## lithium niobate-type ZnGeO₃, -2% (0001) biaxial strain
PBEsol results
ε_⊥ (normal to the (0001) plane): 1.615 %

## wurtzite GaN
PBEsol results
B_0: 189 GPa
expt.: bulk modulus = 188 GPa (hexagonal)